Computed values

NbSe2H (R3m) (same cell size and shape as NbS2H) was studied in DSH, where its calculated lowest direct bandgap equals 2.341 eV.
Within r²SCAN+rVV10, MgAu2Sn (Fm-3m) is found to have a density of states within about 0.2 eV of the Fermi energy of 0.257 states/eV per atom and a mean Fermi velocity ⟨vF⟩ of 11.79 10⁵ m/s.
alpha-aluminum trifluoride (R-3c) was studied in PBEsol, where its polycrystalline shear modulus in the Voigt-Reuss-Hill approximation equals 62.57 GPa, its isotropic Young's modulus in the Voigt–Reuss–Hill (VRH) scheme equals 124.3 GPa, its C11 equals 110.5 GPa, its C12 equals -41.03 GPa, its C13 equals 29.06 GPa and its C33 equals 169.3 GPa.
Within BEEF-vdW, K2AlGaTe4 (I-42m) (remark: without LO-TO splitting) is found to have a top zone-centre optical mode of 301 1/cm.
MgHg3Te4 (P-43m) was studied in SG4, where its mean atomic volume equals 34.2 Å³/atom.
Within HSE06, MgInI2Cl (P4/mmm) is found to have a calculated bandgap of 2.90 eV.
Ba2IrNiO6 (Fm-3m) (biaxially strained by +3% in the (001) plane) was studied in HSE06 (remark: doubtful: two programs disagree under PBEsol), where its energy difference ΔE with respect to the unstrained lattice equals 14.27 meV/atom and its mean in-plane stress σ∥ (positive = tensile) equals 5.529 GPa.
Within r²SCAN+D3(BJ), Ti2WMoS2Se6 (Pmm2) is found to have an average distance from Ti to its 6 nearest neighbors of 2.519 Å.
CsRbInGaO4 (I-4) was studied in PBEsol, where its lowest optical phonon frequency at Γ (imaginary shown as negative) equals 65.69 1/cm, its average high-frequency dielectric constant equals 3.668, its directionally averaged long-wavelength refractive index equals 1.915 and its Δn (ne − no) equals -0.033.
Mg2SeTe (P4/mmm) was studied in LDA, where its C33 equals 127.6 GPa, its C44 equals 36.84 GPa, its ν_VRH equals 0.221, its polycrystalline longitudinal sound velocity equals 5.017 km s⁻¹, its shear sound speed (polycrystalline) equals 3.002 km s⁻¹ and its θD from elastic constants equals 348.3 K.
Sc4InN2S (P-6m2) was studied in PET-MAD-S 1.6 (machine-learned potential), where its C44 equals 89.27 GPa, its ν_VRH equals 0.162, its polycrystalline longitudinal sound velocity equals 6.967 km s⁻¹, its shear sound speed (polycrystalline) equals 4.423 km s⁻¹ and its θD from elastic constants equals 578.9 K.
Ni3Zn3Ge (R-3m) was studied in r²SCAN+rVV10, where its mean atomic volume equals 12.8 Å³/atom.
CuNi2Al3 (P4/mmm) was studied in PET-OMAD-S (machine-learned potential), where its lowest optical phonon frequency at Γ (imaginary shown as negative) equals 129.4 1/cm.
Within r2SCAN, LaCoP (I41md) (biaxially strained by +0.8% in the (001) plane) is found to have a mean atomic volume of 19.0 Å³/atom.
antiperovskite tetracobalt nitride (biaxially strained by +1.5% in the (111) plane) was studied in r2SCAN (remark: without LO-TO splitting), where its top zone-centre optical mode equals 646 1/cm.
Within r2SCAN, Ni3Ge (P63/mmc) is found to have a phonon resistivity ρph perpendicular to c at T = 300 K of 22.56 uOhm cm, a phonon-limited resistivity along the c axis at 300 K of 7.321 uOhm cm, a total EPC strength λ of 0.208 and a mean free path le of conduction electrons at 300 K of 9.918 nm.
CaAlNi4 (F-43m) was studied in HSEsol, where its calculated bandgap equals 0.00 eV.
Na2TeSOF4 (Cm) was studied in r2SCAN, where its mass per unit volume equals 3.255 g/cm3, its mean nearest-neighbor separation equals 2.034 Å, its lattice parameter along the a axis equals 11.27 Å, its unit cell dimension b equals 5.623 Å, its c-axis lattice parameter equals 5.257 Å and its cell angle beta (conventional cell) equals 114.3 degrees.
Within PET-OMAD-S (machine-learned potential), PbCd4Se5 (I-4) is found to have a lowest optical phonon frequency at Γ (imaginary shown as negative) of 30.68 1/cm.
Within vdW-DF-cx, NbRu2Cu (Fm-3m) is found to have a mean atomic volume of 14.1 Å³/atom.
Mg2CdZnO4 (Cm) was studied in r2SCAN, where its lowest optical phonon frequency at Γ (imaginary shown as negative) equals 74.33 1/cm, its average high-frequency dielectric constant equals 3.649 and its directionally averaged long-wavelength refractive index equals 1.910.
K2BaCd2O4 (C2/m) was studied in MS1, where its formation energy equals -1.51 eV atom⁻¹.
MgZn6In (P-6m2) (same cell size and shape as MgCu6In) was studied in PBEsol, where its phonon resistivity ρph perpendicular to c at T = 300 K equals 8.046 uOhm cm, its phonon-limited resistivity along the c axis at 300 K equals 6.509 uOhm cm, its total EPC strength λ equals 0.383 and its mean free path le of conduction electrons at 300 K equals 12.35 nm.
Ga2Al2PSb3 (Pmm2) was studied in PET-MAD-S 1.6 (machine-learned potential), where its lowest optical phonon frequency at Γ (imaginary shown as negative) equals 58.34 1/cm, its κl,avg (300 K) equals 18.63 W m⁻¹ K⁻¹ and its average lattice thermal conductivity of the isotopically pure crystal at 300 K equals 18.97 W m⁻¹ K⁻¹.